Formula & Symmetry & Case & Functional & Remark & Result \\
\hline
amorphous In-Ga-Zn oxide (In:Ga:Zn = 1:4:1) & - & O atom (bonded to 3 Ga at 1.82 to 1.93 Å), defect-free, quenched sample 8 & HSE06 on r²SCAN geometries & such values missed their lab check; a learned potential made the glass & ¹⁷O quadrupolar coupling constant C_Q 4.96 MHz \\
gaseous Mo(NtBu)Me & - & name: (tert-butylimido)(methyl)molybdenum & G0W0@ωB97X-D3(BJ)//ωB97X-D3(BJ) & not checked against measurements & electron binding energy of occupied level 1, numbered downward from the highest with degenerate levels taken together 7.4 eV; electron binding energy of occupied level 2, numbered downward from the highest with degenerate levels taken together 8.0 eV; electron binding energy of occupied level 3, numbered downward from the highest with degenerate levels taken together 8.2 eV; electron binding energy of occupied level 4, numbered downward from the highest with degenerate levels taken together 8.9 eV; electron binding energy of occupied level 5, numbered downward from the highest with degenerate levels taken together 9.3 eV; electron binding energy of occupied level 6, numbered downward from the highest with degenerate levels taken together 9.7 eV \\
zinc-blende InP & F-43m & phosphorus self-interstitial (P_i), charge +1, Cs symmetry, local vibrational mode: the highest of 7 found about its light atoms & PBEsol at r²SCAN's lattice & - & harmonic wavenumber for a supercell of 64 lattice sites with single-k-point sampling 424 cm^-1 \\
a-InGaZnO (In:Ga:Zn = 1:2:1) & - & O atom (bonded to 1 In and 2 Ga; 3.18 Å from the defect) at an O vacancy holding two H (charge 0; as two H on metals; the missing O was bonded to 1 In, 1 Ga and 1 Zn; nearest metals Zn at 1.8 Å, Ga at 2.1 Å, In at 2.6 Å, Ga at 3.1 Å and Ga at 3.2 Å) & LAK on r²SCAN geometries & such values missed their lab check; a learned potential made the glass & ¹⁷O quadrupolar coupling constant C_Q 4.86 MHz \\
w-AlN & - & aluminum-site platinum (Pt_Al), charge +2, spin 1/2, about Cs symmetry, nucleus: N with 3 Al at 1.94 to 1.95 Å and 1 Pt at 1.97 Å, 1.97 Å from the atom with the most spin & HSE06 & - & p contribution to the site's PAW-sphere spin magnetisation 0.047 electrons \\
initially bare TiN(100) slab with O in place of N at 5.6 per nm² & - & recoil ejection of TiO2 from the surface, outward-normal kick to the whole TiO2 group incl. shared ligands, 3 Ti-N and 8 O-Ti bonds to the surface, Ti 0.27 Å below the highest atom, 0.71 nm² cell, 0 K & r²SCAN molecular dynamics & not checked against measurements & estimated outward kinetic energy of the ejected TiO2 after a recoil of 17.42 eV 1.27 eV; estimated outward kinetic energy of the ejected TiO2 after a recoil of 19.22 eV 3.90 eV; estimated outward kinetic energy of the ejected TiO2 after a recoil of 23.41 eV 8.05 eV \\
atomic P on the Mo(111) surface & - & 1.9 P atoms/nm², most stable site & rev-vdW-DF2 & - & max. host atom displacement 0.20 Å; elastic energy of the host crystal 0.26 eV \\
elementary step CH3CH2I* → CH2CH2I* + H* on Cl-covered Ru(0001) with 5.9 preadsorbed Cl atoms per nm² & - & slab cell with a surface area of 1.02 nm² & r²SCAN+rVV10//rev-vdW-DF2 & not checked against measurements & energy change of the surface reaction, each species adsorbed on its own 0.49 eV \\
cubic Rh & Fm-3m & relaxed [111] tensile loading at a fixed hydrostatic pressure of 4 GPa, with the pressurized crystal as the stress and strain reference & r²SCAN & run without spin, though a magnetic state lies lower at the highest stress & σ_true (tension, ε = 1%) 4.94 GPa; σ_true (tension, ε = 2.5%) 11.7 GPa; σ_true (tension, ε = 5%) 21.3 GPa; σ_true (tension, ε = 7.5%) 28.7 GPa \\
amorphous In-Zn-O with In:Zn = 1:2 & - & O atom (bonded to 3 In and 1 Zn; to 2 In and 1 Zn without the defect; 2.81 Å from the defect) at an O vacancy (charge +2; the missing O was bonded to 2 In and 1 Zn; nearest metals In at 2.1 Å, Zn at 2.2 Å, In at 2.3 Å, Zn at 2.6 Å and Zn at 3.2 Å) & r²SCAN & not checked against measurements; a learned potential made the glass; without the cell's charged background, about 0.2 eV higher per unit of positive charge; with the core hole its sign may differ & initial-state contribution to the O 1s binding energy shift from the average over O atoms in the defect-free film 0.44 eV; O 1s binding energy shift in the initial-state approximation, relative to the same atom without the defect 0.10 eV \\
surface-fluorinated monoclinic ZrO2(-111) (F coverage: 18.0 atoms/nm²) & - & reaction Zr* + 4 F* + 4 Htfac(g) → Zr vacancy + Zr(tfac)4(g) + 4 HF(g) (tfac = trifluoroacetylacetonate) at a top Zr atom (originally bonded to 6 F; already out on the surface, 6.4 Å from its lattice site), surface: rebuilt, cell area: 1.33 nm² & RPBE//r²SCAN+rVV10 & r2SCAN+rVV10 missed its lab check on which materials etch; the surface has many rebuilt forms, and lower ones may exist; the surface is metastable, as it has a lower form & ΔE_overall per atom removed 2.64 eV \\
In2O3 in the amorphous phase & - & In atom (with a share of the trapped electrons; neighbours O at 2.12, 2.13, 2.19 and 2.38 Å; nearest metal In at 2.77 Å; 4.03 Å from the defect) at interstitial H (charge -1; as a hydroxyl; nearest metals In at 2.7 Å, In at 2.8 Å, In at 2.9 Å, In at 3.2 Å and In at 3.7 Å) & r²SCAN ΔSCF & not checked against measurements; a learned potential made the glass; metals trap two of the electrons, and in HSE06 such forms are almost never as stable as charge +1; without the cell's charged background, about 0.2 eV higher per unit of positive charge & In 3d core-level binding energy shift relative to the In average in the defect-free film -0.06 eV \\